Simulation summary

Task: estimate the r2SCAN+rVV10 result for the (010) surface of ZnVO3 (Cmcm) (15.2 Å film) (remark: doubtful: it includes the strain energy of another functional's geometry).
Answer: specific surface energy 0.90 J m-2

Q: What does PBEsol give for the (10-10) surface plane of Ca2PbBr6 (#162) (t_film = 18.9 Å)?
A: The specific surface energy is 0.33 J m-2.

Task: estimate the GAM result for a neutral sulfur-site vacancy (V_S) (next to 2 Cu and 2 Pt) in PtCuPS2 (#36) (supercell size: 30 atoms, reference: pure elements) (remark: doubtful: it includes the strain energy of another functional's geometry).
Answer: E_f 1.01 eV

Task: estimate the GW (G0W0@PBEsol) result for the (11-20) surface of MgBe2P2 (P-3m1) (12.7 Å film).
Answer: computed E_gap 1.57 eV

Q: What does LDA give for the (001) surface plane of MnGaSn (#139) (t_film = 6.1 Å)?
A: The computed E_gap is 0.00 eV.

Task: estimate the r2SCAN result for the (11-20) surface plane of MgLaPt4Al2 (#166) (t_film = 8.6 Å).
Answer: mean nearest-neighbor separation 2.605 angstrom, distance between the top and bottom atomic planes of the slab 7.331 angstrom and closest atom–atom distance 2.483 angstrom

Task: estimate the WC result for RbKZrCl6 (#82).
Answer: E_f -2.02 eV atom⁻¹

Task: estimate the PBEsol result for the (001) surface plane of Mg2CuAs2O8 (#2) (t_film = 6.2 Å).
Answer: EA 6.23 eV

Task: estimate the AM05 result for a silicon-on-vanadium substitution (Si_V) (12-fold site) in V5Se4 (#87) (10% Si doping).
Answer: N(E) within ~0.4 eV of E_F 0.651 states/eV per atom

Q: What does r2SCAN give for the (100) surface plane of YPt2GaGe (#129) (t_film = 6.2 Å)?
A: The N(E) within ~0.2 eV of E_F is 0.546 states/eV per atom.

Task: estimate the r2SCAN result for a neutral K vacancy in K2SiH6 (P-3m1) (54-atom cell).
Answer: average outward displacement of the defect's nearest neighbors 0.074 angstrom and maximum host-atom displacement 0.178 angstrom

Task: estimate the r2SCAN result for a platinum-on-titanium substitution (Pt_Ti) in hexagonal TiB2 (1 of 8 replaced).
Answer: N(E) within ~0.4 eV of E_F 0.185 states/eV per atom

Q: What does HSE06 give for SrMg5Te2Se4 (#5)?
A: The E_f is -1.34 eV atom⁻¹.

Task: estimate the r2SCAN result for a neutral cobalt-site vacancy (V_Co) (site 5 of 7) in PdCo7Si2Ge2 (#6) (supercell of 24 atoms).
Answer: average outward displacement of the defect's nearest neighbors -0.015 angstrom and maximum host-atom displacement 0.186 angstrom

Task: estimate the PET-OMat-S (machine-learned potential) result for Hf4Zr3ScAl12 (#1).
Answer: shear modulus (VRH average) 67.32 GPa, Hill-averaged Young's modulus 166.6 GPa, highest Γ-point phonon frequency of the simulation cell 381.4 cm⁻¹, mixing enthalpy with respect to C2 HfZrAl3 and C2 HfScAl3 1.252 meV per atom, Poisson's ratio (Voigt–Reuss–Hill average) 0.237 and isotropic aggregate V_P 5.678 km s⁻¹

Task: estimate the PBEsol result for a copper-on-zinc substitution (Cu_Zn) (next to 8 Zn) in YScZn6 (#123) (1 of 24 replaced).
Answer: substitutional energy -0.04 eV